[r2SCAN] VCr2B4 (Immm), rich: B: surface energy of the lowest termination of the easiest face at the B-rich limit = 2.63 J/m², work function of the lowest termination of the easiest face at the B-rich limit = 4.85 eV